Calculated properties

zinc metasilicate [R3c, rhombohedral] by GW (G0W0@r²SCAN) => computed band-gap energy 6.40 eV